Calculated properties

ωB97X-D3(BJ) run on gaseous SnH2I2⁺, doublet, cation of: dihydridodiiodotin finished: tin–hydrogen distance (centre to ligand) = 1.675 Å, tin–iodine distance (centre to ligand) = 2.674 Å, ∠H–Sn–H = 125 °, smallest angle subtended at tin by its hydrogen and iodine neighbours = 111 °, largest ∠H–Sn–I = 112 °, ∠I–Sn–I = 74 °